First-principles data

[HSE] diamond-cubic Ge (space group Fd-3m), Ga on Ge's site next to a vacancy of Ge, at the measured lattice, charge 0, spin 1/2, about Cs symmetry, nucleus: Ge with 3 Ge at 2.48 to 2.53 Å, 3.58 Å from the atom with the most spin, mean of 2 alike (remark: sensitive to the k-mesh; rough, as it's sensitive to the k-mesh; the isotropic part lacks core polarization): ⁷³Ge Fermi contact hyperfine interaction = -43.8 MHz, ⁷³Ge anisotropic hf coupling A_aniso (A∥ = A_iso + 2A_aniso) = -1.90 MHz